{"compound": "α-cristobalite SiO2(101) with a surface OCH3 density of 4.9 nm⁻²", "system": "reaction OMe* + MoOCl4 → Cl* + MoOCl3(OMe), supercell area of 1.63 nm²", "method": "optB88-vdW//r2SCAN+rVV10", "remark": "not checked against measurements", "reaction energy from the separated reactants to the adsorbed products [eV]": -0.42, "reaction energy including product desorption, relative to the separated reactants [eV]": 0.11, "reaction energy for desorption of the gaseous product [eV]": 0.53}